HSE06@PBE run on CdSn₅S₆ [Pm, no. 6] finished: calculated widest gap near the Fermi level = 0.982 eV, calculated gap between filled and empty levels = 0.982 eV